| Formula | Symmetry | Functional | Remark | E_f [eV atom⁻¹] |
|---|---|---|---|---|
| orthorhombic SnTiS2Se2 | Imm2, #44 | r2SCAN meta-GGA | - | -0.88 |
| rhombohedral ordered Sn0.5Ge0.5Te | R3m, #160 | PET-OMat-S (machine-learned potential) | doubtful: it includes the strain energy of another functional's geometry | -0.16 |
| TiCu4Al | Cmmm | OFR2 | doubtful: it includes the strain energy of another functional's geometry | -0.21 |
| tetragonal Al3Ga4P7 | I-4m2, #119 | DFT (PBEsol) | - | -0.48 |
| Cd3HgMg4S2Se6 | Cm | DFT (PBEsol) | - | -0.86 |
| La2YGa6 | R-3m | AM05 | doubtful: it includes the strain energy of another functional's geometry | -0.70 |
| orthorhombic LaBaSi2 | Cmcm, #63 | TPSS | doubtful: it includes the strain energy of another functional's geometry | -0.65 |
| orthorhombic PtCaSi | Pnma, #62 | r2SCAN+SOC | doubtful: it includes the strain energy of another functional's geometry | -1.00 |
| orthorhombic Al2GaCuIr2Ti3 | Amm2, #38 | r2SCAN+SOC | - | -0.75 |
| Au2Ag3Pd5Sn2 | Cm | r2SCAN meta-GGA | doubtful: it includes the strain energy of another functional's geometry | -0.18 |
| tetragonal In5Zr4Sc | P4/mmm, #123 | HSE06 hybrid DFT | doubtful: it includes the strain energy of another functional's geometry | -0.44 |
| Mg2ScCu | I4/mmm | vdW-DF3-opt2 | doubtful: it includes the strain energy of another functional's geometry | -0.15 |
| tetragonal LiSbSe2 | I41/amd, #141 | MACE-MPA-0 (machine-learned potential) | - | -0.64 |
| monoclinic Zn2CaCs2S4 | C2/m, #12 | WC | - | -1.30 |
| cubic WVNbTa | F-43m, #216 | r2SCAN+SOC | - | 0.00 |
| CaAu4Ag2 | I4/mmm | r2SCAN-L | doubtful: it includes the strain energy of another functional's geometry | -0.36 |